the Σ75 (7-51)[11-2] symmetric tilt grain boundary in rock-salt ZrN was studied in RPBE (remark: not checked against measurements), where its work of separation equals 2.42 J/m².

Within DD-r2SCAN, a F_i center in zinc blende SiGe (an ordered alloy, net spin 0 μB at charge +1 and 1 μB at charge 0) (remark: the same atoms are lower as another defect; one charge is never the lowest (negative U); such values missed their lab check) is found to have a relaxation energy (charge +1, from the geometry of charge 0) of 0.31 eV, a Huang Rhys factor (charge +1, from the geometry of charge 0) of 15, an effective phonon energy (charge +1, along the +1/0 configuration coordinate) of 21 meV, a relaxation energy (charge 0, from the geometry of charge +1) of 0.20 eV, a Huang Rhys factor (charge 0, from the geometry of charge +1) of 12 and an effective phonon energy (charge 0, along the +1/0 configuration coordinate) of 16 meV.

Within PBEsol, perovskite KNbO3 ((001) film at -1% biaxial strain, space group Cm, pseudocubic axes a ≤ b) (remark: the same calculation in r2SCAN+rVV10 missed its lab check; functionals give different space groups; the cell is polar, so this may be a frozen ferroelectric's response; r2SCAN+rVV10 missed a lab check of how strain shifts anatase's soft mode) is found to have a soft-mode frequency along a of 112 cm-1, a soft-mode frequency along b of 112 cm-1, a soft-mode frequency along c of 287 cm-1, a soft-mode share of the ionic permittivity along a of 0.58, a soft-mode share of the ionic permittivity along b of 0.58 and a soft-mode share of the ionic permittivity along c of 0.65.

An O atom (neighbours Ga at 1.82 Å (which has 3 O), Zn at 1.93 Å (4 O), Zn at 2.09 Å (4 O); 2.88 Å from the defect) at an O vacancy (charge +1; the missing O was bonded to 1 Ga and 3 Zn; nearest metals Ga at 1.7 Å, Zn at 1.9 Å, Zn at 2.2 Å, Zn at 2.7 Å and Zn at 3.3 Å) in amorphous Ga-Zn oxide (Ga:Zn = 1:5) was studied in HSE06 on r2SCAN geometries (remark: a learned potential made the glass; the structure isn't a minimum in HSE06; this form is never the stable one in HSE06), where its net s spin on the atom (in its PAW sphere) equals 0.004 electrons and its net p spin on the atom (in its PAW sphere) equals 0.075 electrons.

anatase-type TiO2 with Ti-site co-doping by 2 Ga and 1 Mo per 8 formula units (lowest arrangement found, stress-free, space group Cm) was studied in r2SCAN+rVV10 (remark: not checked against measurements), where its mean bond length of Ti equals 1.943 Å, its effective coordination number of Ti equals 5.9, its mean bond length of Ga equals 1.969 Å, its effective coordination number of Ga equals 5.9, its mean bond length of Mo equals 1.901 Å and its effective coordination number of Mo equals 5.9.

Within scalar-relativistic LDA, the Ga–Cd pair (neutral atoms, isolated) (lowest electronic state found, classical scattering by the repulsive part of the potential, by centre-of-mass energy) (remark: not checked against measurements) is found to have a momentum-transfer cross section (at 100 eV) of 4.43 Å², a momentum-transfer cross section (at 300 eV) of 2.85 Å², a momentum-transfer cross section (at 1000 eV) of 1.54 Å² and a momentum-transfer cross section (at 3000 eV) of 0.819 Å².

the gas-phase reaction CH2CCHCCH → CH2CCCCH + H was studied in a collision-limit estimate on PBE0-D3(BJ) with Lindemann falloff (remark: not checked against measurements), where its log10 of an upper bound on the rate constant in s⁻¹ (300 °C, in 100 Pa of N2) equals -13.1.

The Ru_Al–Ru_Al defect pair in aluminum (Al) in Fm-3m (108-site supercell) was studied in RPBE on rescaled r2SCAN geometries (remark: the same calculation in r2SCAN missed its lab check on indium's pairs in Cu and Ag; takes r2SCAN's k-mesh correction, which is too large for this functional; the interaction reaches far, so further shells and periodic images may matter; may not be converged with the k-mesh), where its binding energy (of the most stable configuration found, positive if they attract) equals 0.203 eV.

An O atom (bonded to 2 In and 1 Zn; 3.74 Å from the defect) at an O vacancy (charge 0; the missing O was bonded to 1 In, 2 Ga and 1 Zn; nearest metals Ga at 1.5 Å, Ga at 1.7 Å, Zn at 2.2 Å, In at 2.4 Å and Ga at 3.5 Å) in amorphous InGaZnO4 was studied in HSE06 on r2SCAN geometries (remark: such values missed their lab check; a learned potential made the glass), where its quadrupole coupling C_Q of ¹⁷O equals 4.97 MHz.

An O atom (bonded to 3 In; 2.60 Å from the defect) at interstitial H (charge -1; as H on metal; nearest metals In at 1.9 Å, In at 2.0 Å, In at 2.9 Å, In at 3.1 Å and In at 3.1 Å) in amorphous form of In2O3 was studied in r²SCAN (remark: such values missed their lab check; a learned potential made the glass; usually not the lowest form at this charge), where its quadrupole coupling C_Q of ¹⁷O equals 5.85 MHz and its field-gradient asymmetry η equals 0.51.

The reaction Ru(dmbd)(CO)3 → Ru(dmbd)(CO)2* + CO* (Ru(dmbd)(CO)3 = tricarbonyl(2,3-dimethylbutadiene)ruthenium) at a full inhibitor layer of ethanol (bound by EtOH → C2H5O* + ½ H2; 4.7 per nm²), less one molecule per cell, on pristine Cu(111) (1.48 nm² cell) was studied in r2SCAN+rVV10 (remark: an unconfirmed saddle; the inhibitors move aside, over an unknown barrier), where its reacting Ru-C distance at the transition state equals 2.75 Å and its reacting C-Cu distance at the transition state equals 1.87 Å.

gaseous HfCl3(StBu) (name: (tert-butanethiolato)trichlorohafnium) was studied in binary-encounter-Bethe (BEB) theory on Hartree-Fock orbitals with an ωB97M-V threshold (remark: not checked against measurements; Hartree-Fock's electronic state may differ from DFT's), where its electron-impact ionization rate coefficient (Maxwellian electrons, kT = 2 eV) equals 4.7e-16 m³/s, its electron-impact ionization rate coefficient (Maxwellian electrons, kT = 3 eV) equals 4.3e-15 m³/s, its electron-impact ionization rate coefficient (Maxwellian electrons, kT = 5 eV) equals 3.1e-14 m³/s and its electron-impact ionization rate coefficient (Maxwellian electrons, kT = 10 eV) equals 1.7e-13 m³/s.

anatase TiO2 with 1 Sb for Ti and 1 N for O in 8 formula units (lowest arrangement found, stress-free, space group Cm, the ideal anatase cell's axes a ≤ b) was studied in PBEsol (remark: the same calculation in PBEsol on the r2SCAN+rVV10 structure missed its lab check), where its optical permittivity along a equals 6.38, its optical permittivity along b equals 6.76 and its optical permittivity along c equals 6.32.

An O atom (in C4H10O3P; bonded to P, and to Zr of the surface) of reacted BuPO3H2 (split into C4H10O3P (on Zr) and H (on O)) on (-111)-oriented monoclinic ZrO2 after surface hydroxylation (4.5 × 10¹⁴ OH/cm² in bridging sites) (coverage 0.75 per nm²) was studied in HSE06 ΔSCF on r2SCAN+rVV10 geometries (remark: its lab check passed, but had no case like this; other products may be lower), where its core-level O 1s binding energy (from the vacuum level of the adsorbate-free surface, calibrated to one measured line) equals 535.97 eV and its core-level O 1s binding-energy shift (relative to the substrate's own line) equals 1.34 eV.

ZB AlN containing 20.8% boron (cation basis) (stress-free, one quasi-random Al38B10N48 cell) was studied in r²SCAN (remark: not checked against measurements), where its energy relative to the wurtzite phase equals 50.2 meV per formula unit.

the (010) 180° domain wall in orthorhombic Pca21 HfO2 (with the tetragonal pattern reversed and the polar layers shifted by half a cell, strained across the polar axis by 0% along a and +3% along b) was studied in r2SCAN+rVV10 (remark: not checked against measurements; the cell's two walls differ), where its wall energy equals 390.9 mJ/m², its barrier for the whole wall to move one step (with oxygen staying in its cation tetrahedron) equals 362.7 mJ/m² and its field that removes the barrier for the whole wall to move at 0 K (with oxygen staying in its cation tetrahedron) equals 21 MV/cm.